{"compound": "first intermediate in the aqueous cleavage of the B-O bond of BF2-OSi(OH)3 (a cluster model of borosilicate glass) by H2F3⁻", "system": "3 further explicit waters, etchant at 1 mol/L, associative path; at this point: adduct", "method": "B3LYP-D4/C-PCM", "B–O(leaving group) distance [Å]": 1.438}
{"compound": "second intermediate in the aqueous cleavage of the B-O bond of BF2-OSi(OH)3 (a cluster model of borosilicate glass) by HO2⁻ (keeping its O-O bond)", "system": "3 further explicit waters, etchant at 1 mol/L, associative path; at this point: adduct", "method": "B3LYP-D4/C-PCM", "B–O(leaving group) distance [Å]": 1.522}
{"compound": "reactant complex (RC) for the ligand-exchange reaction SiH(OCH3)3 + BH3 → SiH2(OCH3)2 + BH2OCH3 in the gas phase", "system": "spin singlet", "method": "ωB97X-D3(BJ)", "B–O separation for the bond created by the reaction [Å]": 1.64, "B–O Mayer BO (bond made in the reaction)": 0.49}